{"compound": "fcc iridium", "space_group": "Fm3̄m", "system": "at 10 GPa", "method": "DFT-PBEsol", "ρ(300 K) [μΩ·cm]": 4, "experiment": "Ir (A1 (fcc), Fm-3m) at ambient pressure: resistivity 4.93 μΩ cm (273 K)"}
{"compound": "Li2O", "space_group": "Fm-3m", "system": "-3% biaxial strain in the (001) plane, other dimensions held", "method": "DFT (LDA)", "strain energy Es [meV/atom]": 12.21, "average in-plane stress (tensile positive) [GPa]": -8.522}
{"compound": "antiperovskite CdCNi3", "space_group": "Pm-3m", "method": "DFT-r2SCAN", "electronic DOS in a window of about ±0.2 eV centered on the Fermi energy [states/eV per atom]": 0.782, "isotropically averaged Drude plasma energy [eV]": 3.569, "mean ρ0 × λ over crystal directions [10⁻¹⁶ Ω m²]": 11.48}
{"compound": "IrCuAl₂", "space_group": "P4/mmm", "system": "in the NiCuAl₂ lattice", "method": "DFT-PBEsol", "remark": "without LO-TO splitting", "highest Γ-point phonon frequency [cm-1]": 443}